DFT results

La2MgO2Se2 [P42/nmc] by DFT (r2SCAN) => donor level depth EC − ED (hydrogenic model) 50.8 meV, donor Bohr radius 9.1 Å, effective static dielectric constant seen by a point charge 15.9
CdSnP2 chalcopyrite by DFT (r2SCAN) => donor level depth EC − ED (hydrogenic model) 5.5 meV, donor Bohr radius 97.0 Å, effective static dielectric constant seen by a point charge 13.5
chalcopyrite AgGaS2 [I-42d] by DFT (r2SCAN) => donor level depth EC − ED (hydrogenic model) 32.2 meV, donor Bohr radius 24.7 Å, effective static dielectric constant seen by a point charge 9.0
tetragonal MgGa2SnN4 [I-42m] by DFT (r2SCAN) => donor level depth EC − ED (hydrogenic model) 23.3 meV, donor Bohr radius 30.4 Å, effective static dielectric constant seen by a point charge 10.1
Zn5TeSe4 [I-4] by DFT (LDA) => donor level depth EC − ED (hydrogenic model) 11.3 meV, donor Bohr radius 60.8 Å, effective static dielectric constant seen by a point charge 10.5
tetragonal TiSn2O6 [P42/mnm] by DFT (r2SCAN) => donor level depth EC − ED (hydrogenic model) 43.1 meV, donor Bohr radius 7.0 Å, effective static dielectric constant seen by a point charge 23.3
orthorhombic Mg2CdS3 [Cmc21] by DFT (r2SCAN) => donor level depth EC − ED (hydrogenic model) 84.4 meV, donor Bohr radius 12.1 Å, effective static dielectric constant seen by a point charge 7.1
Mg3Ga3N5 [P-1] by DFT (r2SCAN) => donor level depth EC − ED (hydrogenic model) 15.4 meV, donor Bohr radius 33.0 Å, effective static dielectric constant seen by a point charge 14.2
tetragonal ordered MgSn0.5Si0.5As2 [I-4] by r2SCAN+rVV10 => donor level depth EC − ED (hydrogenic model) 17.0 meV, donor Bohr radius 36.7 Å, effective static dielectric constant seen by a point charge 11.5
tetragonal ordered Mg0.4Cd0.2Zn0.4S [I-4m2] by DFT (r2SCAN) => donor level depth EC − ED (hydrogenic model) 58.6 meV, donor Bohr radius 15.9 Å, effective static dielectric constant seen by a point charge 7.7
orthorhombic ZnGa2GeN4 [Pmn21] by DFT (r2SCAN) => donor level depth EC − ED (hydrogenic model) 28.1 meV, donor Bohr radius 25.6 Å, effective static dielectric constant seen by a point charge 10.0
monoclinic LiHoO2 [P21/c] by DFT (r2SCAN) => donor level depth EC − ED (hydrogenic model) 61.01 meV, donor Bohr radius 9.7 Å, effective static dielectric constant seen by a point charge 12.2
monoclinic GeSi2S6 [C2/c] by r2SCAN+rVV10 => donor level depth EC − ED (hydrogenic model) 157.0 meV, donor Bohr radius 5.8 Å, effective static dielectric constant seen by a point charge 8.0
monoclinic Cu2ZnSiS4 [Pc] by DFT (r2SCAN) => donor level depth EC − ED (hydrogenic model) 44.5 meV, donor Bohr radius 18.5 Å, effective static dielectric constant seen by a point charge 8.7
orthorhombic InAl2N3 [Cmc21] by DFT (r2SCAN) => donor level depth EC − ED (hydrogenic model) 44.5 meV, donor Bohr radius 16.6 Å, effective static dielectric constant seen by a point charge 9.7
monoclinic BiS2 [C2/m] by r2SCAN+rVV10 => donor level depth EC − ED (hydrogenic model) 4.7 meV, donor Bohr radius 37.7 Å, effective static dielectric constant seen by a point charge 42.3
tetragonal ordered ZnSe0.8S0.2 [I-4] by r2SCAN+rVV10 => donor level depth EC − ED (hydrogenic model) 23.5 meV, donor Bohr radius 33.3 Å, effective static dielectric constant seen by a point charge 9.2
Ga2Si2O7 [C2/m] by DFT (r2SCAN) => donor level depth EC − ED (hydrogenic model) 61.0 meV, donor Bohr radius 10.5 Å, effective static dielectric constant seen by a point charge 11.4
tetragonal ordered CdTe0.2S0.8 [I-4m2] by r2SCAN+rVV10 => donor level depth EC − ED (hydrogenic model) 20.8 meV, donor Bohr radius 36.1 Å, effective static dielectric constant seen by a point charge 9.6
kesterite Cu2ZnGeS4 [I-4] by DFT (r2SCAN) => donor level depth EC − ED (hydrogenic model) 23.9 meV, donor Bohr radius 28.8 Å, effective static dielectric constant seen by a point charge 10.4
monoclinic SrP3 [C2/m] by DFT (r2SCAN) => donor level depth EC − ED (hydrogenic model) 31.5 meV, donor Bohr radius 16.0 Å, effective static dielectric constant seen by a point charge 14.2
orthorhombic SiSe [Cmc21] by DFT (r2SCAN) => donor level depth EC − ED (hydrogenic model) 104.1 meV, donor Bohr radius 7.5 Å, effective static dielectric constant seen by a point charge 9.4
orthorhombic Mg2ZnSe2S [Cmc21] by r2SCAN+rVV10 => donor level depth EC − ED (hydrogenic model) 59.3 meV, donor Bohr radius 16.6 Å, effective static dielectric constant seen by a point charge 7.3
HgZnSe2 [I-42d] by DFT (r2SCAN) => donor level depth EC − ED (hydrogenic model) 2.4 meV, donor Bohr radius 180.7 Å, effective static dielectric constant seen by a point charge 16.6